## AlGaSb₂ [P3m1, no. 156]
rSCAN results
remark: doubtful: it includes the strain energy of another functional's geometry
formation energy: -0.2 eV/atom

## TaVO₄ [Cmc2₁, no. 36]
BLYP results
remark: doubtful: it includes the strain energy of another functional's geometry
formation energy: -2.7 eV/atom

## TaTiSi [Ima2, no. 46]
DFT (PBEsol) results
formation energy: -0.7 eV/atom

## MnMoB₄ [Pmmm, no. 47]
DFT (PBE) results
formation energy: -0.3 eV/atom

## Tl₂NCl [Pmn2₁, no. 31]
DFT (LDA) results
formation energy: -0.1 eV/atom

## WMoO6 [P4mm]
DFT (PBE) results
formation energy: -2.1 eV/atom

## V3CrO8 [Immm]
DFT (PBE) results
formation energy: -2.3 eV/atom

## PdPtGeSi [Pm, no. 6]
PET-OMat-S (machine-learned potential) results
formation energy: -0.5 eV/atom

## Nb₂Cr₂C₃ [I4/mmm, no. 139]
DFT (LDA) results
remark: doubtful: it includes the strain energy of another functional's geometry
formation energy: -0.1 eV/atom

## TiZrPb₂O₆ [P4mm, no. 99]
rSCAN results
remark: doubtful: it includes the strain energy of another functional's geometry
formation energy: -2.7 eV/atom

## CoPt2NiSi4 [Pm]
DFT (LDA) results
remark: doubtful: it includes the strain energy of another functional's geometry
formation energy: -0.7 eV/atom

## CdNi₂Y₆ [Immm, no. 71]
DFT (PBE) results
formation energy: -0.3 eV/atom

## spinel ZnGa2O4 [Fd-3m]
PBE+D3(BJ) results
remark: doubtful: it includes the strain energy of another functional's geometry
formation energy: -1.8 eV/atom

## In₃AlO₆ [Pm, no. 6]
DFT (PBEsol) results
formation energy: -1.8 eV/atom

## SnGeRhVTe₆, two-dimensional (2D) nanosheet
DFT (PBE) results
formation energy: -0.2 eV/atom

## stannite SnHgCu₂Se₄ [I-42m, no. 121]
DFT (LDA) results
formation energy: -0.3 eV/atom

## CoRu₇ [Im-3m, no. 229]
MACE-MPA-0 (machine-learned potential) results
formation energy: 0.6 eV/atom

## Hf₂SSeTe₂ [P3m1, no. 156]
rSCAN results
remark: doubtful: it includes the strain energy of another functional's geometry
formation energy: -1.3 eV/atom

## AlIn₂P₃ [P3m1, no. 156]
PET-OMat-S (machine-learned potential) results
formation energy: -0.3 eV/atom

## Ge₁₁Si [P3m1, no. 156]
MACE-MPA-0 (machine-learned potential) results
formation energy: 0.0 eV/atom

## Ge₃P₄ [P31c, no. 159]
DFT (r2SCAN) results
formation energy: 0.1 eV/atom

## TaBiPb₂O₆ [P4/mmm, no. 123]
DFT (PBE) results
formation energy: -1.5 eV/atom

## Te₂MoO₉ [Cmmm, no. 65]
DFT (PBEsol) results
formation energy: -1.2 eV/atom

## NiFeBa₂O₆ [P4/mmm, no. 123]
SCAN results
remark: doubtful: it includes the strain energy of another functional's geometry
formation energy: -2.0 eV/atom